We ran DFT-LDA on wurtzite AlN with Zn on 16.7% of the cation sites and Ti on 16.7% of the cation sites ((0001) film at +2% biaxial strain, one quasi-random Al32Zn8Ti8N48 cell) (remark: the same calculation in r2SCAN+rVV10 missed its lab check) and found that its optical permittivity perpendicular to c is 5.78 and its optical permittivity along c is 6.19. We ran r2SCAN+rVV10 on Mg-doped polar orthorhombic Hf0.5Zr0.5O2 (Pca2₁) with Mg on 3.12% of cation sites and charge-compensating vacancies on 1.56% of O sites ((001) film at -2% biaxial strain, one quasi-random Zr16Hf15MgO63 cell, single domain, axis 1 the long one and 3 along the polarization as counted from fluorite) (remark: not checked against measurements; functionals disagree widely) and found that its piezoelectric constant d33,f of a clamped film (along its normal) is -1.55 pm/V. We ran r2SCAN+rVV10 on rev-vdW-DF2 geometries on an ordered monolayer of the aminosilane C14H16F17NSi (O-H* + R-SiMe2(NMe2) → O-SiMe2R* + HNMe2, R = 1H,1H,2H,2H-perfluorodecyl) on hydroxylated α-quartz SiO2(0001) (9.7 geminal silanols/nm²) (remark: not checked against measurements; a small difference, which magnifies errors) and found that its reaction energy per added molecule (on going from 1.95 to 2.44 per nm², negative if favourable) is -1.0 eV and its reaction energy per added molecule (on going from 2.44 to 3.25 per nm², negative if favourable) is 1.6 eV. When the vapor-phase conversion of AlH(CH3)2 and SiH2Cl2 into AlH(CH3)Cl and SiH2ClCH3 by exchange of ligands is calculated with ωB97M-V//ωB97X-D3(BJ), the Eckart tunneling factor at the highest transition state (100 °C) is 1, the Eckart tunneling factor at the highest transition state (200 °C) is 1, the Eckart tunneling factor at the highest transition state (300 °C) is 1 and the Eckart tunneling factor at the highest transition state (400 °C) is 1. When one impact of a neutral 15 eV He atom on uncovered W(100) substrate (incident along the normal, on a line that passes 1.46 Å from W at the top and 1.59 Å from W at the top, slab at 0 K, depths below the host's highest atom, negative above it) is calculated with r2SCAN molecular dynamics (remark: one trajectory, not a mean), the kinetic energy of the projectile (at 17.8 fs) is 1.40 eV, the kinetic energy of the projectile (at 18.4 fs) is 1.84 eV, the kinetic energy of the projectile (at 37 fs) is 3.76 eV, the kinetic energy of the projectile (at 56.4 fs) is 2.02 eV, the kinetic energy of the projectile (at 70.9 fs) is 6.24 eV and the kinetic energy of the projectile (at 84.9 fs) is 7.48 eV. When the reaction C2H2(g) → C2H2* (addition to dangling bonds; one C atom bonds to each site) at two neighbouring atoms of a step's edge (bare C and bare C) on otherwise H-covered 4H-SiC(0001) with bilayer steps (2.62 nm² cell) is calculated with RPBE//r2SCAN+rVV10 (remark: not checked against measurements), the adsorption energy before reaction (negative if bound) is 0.08 eV and the reaction energy (from the separated reactants to the product) is -3.37 eV. We ran a mean-field microkinetic model on optB88-vdW//rev-vdW-DF2 (worse than guessing on published processes) on AB-type thermal ALD of Rh on Rh(211) (A = [RhCl(PF3)2]2, B = H2O) (doses: 10 Pa for 2 s then 100 Pa for 10 s, with 5 s purges) (remark: this model missed its lab check; every site acts as a step edge in the model; saturation is unsure, as dense layers rebuild the surface; unlimited, CVD-like growth from an endless supply of gas, with solid RhO2 favoured) and found that its net Rh growth per cycle (300 °C) is 0.15 atoms/nm² and its net Rh growth per cycle (400 °C) is 16 atoms/nm². We ran optB88-vdW//r2SCAN+rVV10 on the reaction C5H7O2* + H2 → Hacac + H* at a full inhibitor layer of acetylacetone (enol) (bound by Hacac → C5H7O2* + ½ H2; 3.3 per nm²) on bare (110) face of molybdenum (1.54 nm² cell) (remark: r2SCAN+rVV10 missed its lab check on layers' densities and losses) and found that its activation barrier (from the adsorbed state) is 0.86 eV, its transition-state energy (relative to the separated reactants) is 0.78 eV, its reaction energy (from the separated reactants to the adsorbed products) is 0.49 eV, its reaction energy (from the separated reactants to the separated products) is 1.21 eV and its desorption energy of the gaseous product is 0.72 eV. We ran binary-encounter-Bethe (BEB) theory on Hartree-Fock orbitals with an ωB97M-V threshold on gaseous SnHI (name: hydridoiodotin) (remark: not checked against measurements) and found that its peak total electron-impact ionization cross section is 10.6 Å² and its electron energy at the peak of the ionization cross section is 50 eV. When an O atom (neighbours Ga at 1.84 Å (which has 4 O), Zn at 2.00 Å (4 O), In at 2.11 Å (5 O)) in InGaZnO4 (amorphous, quench rate = 270 K/ps) (defect-free, quenched sample 1, 1 eV broadening, energy scale calibrated to ZnO's measured peak) is calculated with LAK with a full core hole on r2SCAN geometries (remark: not checked against measurements; a learned potential made the glass), the peak cross-section of the O K-edge absorption (1st of 3 peaks) is 0.93 Mb, the peak cross-section of the O K-edge absorption (2nd of 3 peaks) is 0.83 Mb and the peak cross-section of the O K-edge absorption (3rd of 3 peaks) is 0.49 Mb. We ran ωB97M-V//ωB97X-D3(BJ) on the reactant complex of the gas-phase addition MoOCl4 + H2O → Mo(OH)2Cl4 (singlet) (remark: not checked against measurements) and found that its enthalpy at 298 K relative to the separated reactants is -56.8 kJ/mol. When a defect pair of a vacancy on the N sublattice and a vacancy on the Si sublattice (V(N)–V(Si)) in β-Si3N4 in P6_3/m (charge +1, spin 1, on the N site with 3 Si at a mean 1.73 Å, about C1 symmetry, nucleus: N with 3 Si at 1.70 to 1.74 Å, 4.83 Å from the atom with the most spin, mean of 2 alike) is calculated with hybrid DFT (HSE06), the isotropic ¹⁴N hyperfine coupling a is 3.15 MHz, the axial ¹⁴N hyperfine coupling b (A∥ = a + 2b) is 1.35 MHz, the quadrupole coupling eQVzz/h of ¹⁴N is -2.22 MHz, the field-gradient asymmetry η is 0.02, the net spin on the atom (in its Voronoi cell) is 0.046 electrons and the net s spin on the atom (in its PAW sphere) is 0.003 electrons. When an O atom (bonded to 4 In at 2.09 to 2.29 Å) in amorphous In-Ga-Zn oxide (In:Ga:Zn = 10:1:1) (defect-free, quenched sample 2) is calculated with LAK on r2SCAN geometries (remark: such values missed their lab check; a learned potential made the glass), the quadrupole coupling C_Q of ¹⁷O is -2.71 MHz. When the etch reaction CuCl(s) + CNCH3(g) → CuCl(CNCH3)(g) of bulk CuCl in F-43m is calculated with ωB97M-V//r2SCAN+rVV10 (remark: only r2SCAN+rVV10 has a lab check's verdict), the overall reaction energy per atom removed is 0.22 eV. When SiGe (F-43m) with Al replacing 1.56% of the Si atoms (3.7×10²⁰ cm⁻³) (ordered alloy, periodic array of neutral dopants, at the undoped r2SCAN lattice, no spin-orbit coupling) is calculated with DFT (r2SCAN) (remark: the same calculation in HSE06 missed its lab check), the optical effective mass (undoped host with as many holes in rigid bands) is 0.298 m_e and the unscreened plasma energy (undoped host with as many holes in rigid bands) is 1.30 eV. We ran rev-vdW-DF2//r2SCAN+rVV10 on the reaction [C7H5O]* + HfCp(NMe2)3 → NMe2* + [C7H5O]Hf(C5H5)(NMe2)2* (HfCp(NMe2)3 = (cyclopentadienyl)tris(dimethylamido)hafnium) at a full inhibitor layer of benzaldehyde (bound by benzaldehyde → C7H5O* + ½ H2; 2.5 per nm²), less one molecule per cell, on bare (0001) face of ruthenium (1.57 nm² cell) (remark: not checked against measurements; an unconfirmed saddle) and found that its transition-state energy (relative to the separated reactants) is 0.43 eV and its activation barrier (from the adsorbed state) is 1.42 eV. We ran rev-vdW-DF2//r2SCAN+rVV10 on the reaction O-H* + RuO4 → O-RuO3(OH)* on amorphous Si2N2O surface model with NH2, OH and NH groups at respective areal densities of 1.7, 3.4 and 3.4 nm⁻² (1.18 nm² cell) (remark: r2SCAN+rVV10 missed its lab check on barriers; its edge-sharing tetrahedra may be unusually reactive; one patch of a glass that a learned potential made; the slab has a lower form) and found that its transition-state energy (relative to the separated reactants) is 0.60 eV. We ran DFT (r2SCAN) on an In atom (bonded to 5 O; 3.67 Å from the defect) at an O vacancy holding two H (charge 0; as two H on metals; the missing O was bonded to 2 Ga and 1 Zn; nearest metals Ga at 1.7 Å, Zn at 2.0 Å, Ga at 2.0 Å, Ga at 3.1 Å and In at 3.4 Å) in amorphous oxide with a metal composition of In:Ga:Zn = 1:3:2 (remark: such values missed their lab check, which had only other elements; a learned potential made the glass) and found that its quadrupole coupling C_Q of ¹¹⁵In is 227 MHz and its field-gradient asymmetry η is 0.63. We ran HISS on a W-for-Hf substitution (W(Hf)) in ordered Hf0.5Zr0.5O2 in Pc (net spin 0 μB at charge +2 and 1 μB at charge +1) (remark: such values missed their lab check) and found that its relaxation energy (charge +2, from the geometry of charge +1) is 1.05 eV, its Huang Rhys factor (charge +2, from the geometry of charge +1) is 21, its effective phonon energy (charge +2, along the +2/+1 configuration coordinate) is 44 meV, its relaxation energy (charge +1, from the geometry of charge +2) is 1.06 eV, its Huang Rhys factor (charge +1, from the geometry of charge +2) is 22 and its effective phonon energy (charge +1, along the +2/+1 configuration coordinate) is 42 meV. When oxygen vacancy in TiN(001)/a-HfO2/TiN(001) stack with 5.2 extra O atoms per nm² (2.1 Å from the electrode's outer plane at interface 1, at a site bonded to 1 Hf + 1 Ti, 8.6×10¹³ per cm²) is calculated with LAK (remark: one site in one model; not checked against measurements), the formation energy at the electrode's Fermi level (against O2 molecules) is 3.88 eV, the scavenging energy to move this site's O into the electrode (negative if favourable) (on an inner site of the electrode's N, which is pushed towards the interface or into it) is 4.50 eV and the energy to move this site's O to the nearer interface (negative if favourable) is 2.08 eV. We ran hybrid DFT (HSE06) on a defect pair of a Si-for-Hf substitution and a vacancy on the O sublattice (Si(Hf)–V(O)) in monoclinic HfO2 in P2_1/c (in its lowest form at each charge) (remark: not checked against measurements) and found that its lowest principal value of the elastic dipole (positive if it expands the crystal) (charge +2, Fermi level at the valence band top) is -15.9 eV, its middle principal value of the elastic dipole (positive if it expands the crystal) (charge +2, Fermi level at the valence band top) is -5.1 eV and its highest principal value of the elastic dipole (positive if it expands the crystal) (charge +2, Fermi level at the valence band top) is 11.8 eV. We ran CCSD(T)//ωB97X-D3(BJ) on the electron-attachment-induced cleavage of vapor-phase SbCl3(OH2) into neutral SbCl2(OH2) and the atomic chlorine anion (remark: not checked against measurements) and found that its thermochemical threshold energy at 0 K is -0.11 eV. We ran r2SCAN+rVV10 on the reaction Si-C + NH3 → Si-NH2 + H-C of one molecule with one Si-C bond in amorphous SiOC (9 at.% C, no H, modeled as Si42C10O64) (at one 1.97 Å bond picked as typical, with the attacked Si bonded to 3 O and 1 C, and the leaving C to 4 Si at angles of 100°, 110° and 111° to the bond) (remark: barely checked against measurements; the glass is a bond-switching model; probably about 0.2 eV too low, to judge by coupled cluster on molecules) and found that its transition-state energy (relative to the free gas and the empty glass) is 3.33 eV. When a C atom (bonded to H and 2 C, and to Ir of the surface; C-C 1.48 to 1.52 Å, C-surface Ir 2.12 Å; one of 3 alike) of intact adsorbed CpH on adsorbate-free Ir (111) facet (coverage 0.98 per nm²) is calculated with r2SCAN ΔSCF on r2SCAN+rVV10 geometries (remark: its lab check passed, but had no case like this), the core-level C 1s binding energy (from the Fermi level, calibrated to one measured line) is 283.60 eV.